LiIn3 [Pm-3m, no. 221] by r²SCAN+D3(BJ)-ATM → volume 22.4 Å³/atom
Eu3Sb2As2 [Fdd2, no. 43] by PBE+U → net moment 3.00 μB/atom
ordered Sn0.125Ge0.625Si0.25 [R3m, no. 160], at 1.5 gigapascals by PET-OMat-S (machine-learned potential) → volume 23.9 Å³/atom
BePbSTe [R3m] by DFT (LDA) (remark: doubtful: it includes the strain energy of another functional's geometry) → energy of formation -0.50 eV/atom
sphalerite zinc telluride, (001) in-plane biaxial strain of +2.4% by PBEsol+D3 → mean electron mass 0.06 m_e; vs observed: unstrained ZnTe (F-43m): electron mass = 0.12 m_e (weighted average over directions)
CdNi3Sn4O12 [Im-3, no. 204] by PBE+U → volume 11.8 Å³/atom
ordered K0.5Na0.5CrSe2 [C2/m, no. 12], ferromagnetic (100) sheets with alternating magnetization by vdW-DF-cx → volume 22.0 Å³/atom
ordered Ge0.5Si2.5N4 [Pm, no. 6], +1.5% [010] uniaxial strain by PET-MAD-S 1.6 (machine-learned potential) → lowest optical phonon at the zone centre (negative if imaginary) 153.3 cm⁻¹
TaWMo2 [Fm-3m, no. 225] by SevenNet-0 (machine-learned potential) → volume 16.5 Å³/atom
In6WO12 [R-3, no. 148] by HSE06@PBE → calculated band gap 3.71 eV
MnFe2Co9 [P4/mmm] by DFT-PBE → density of states within about 0.4 eV of the Fermi level 1.301 states/eV per atom, spin polarisation near the Fermi level -30.51 %, largest spin moment on one atom 2.607 μB
CsKNb2O6 [P4/mmm] by DFT (r2SCAN) → lattice constant a 5.744 Å, lattice constant c 4.054 Å, density 5.634 g/cm³, mean distance to the nearest neighbour 2.194 Å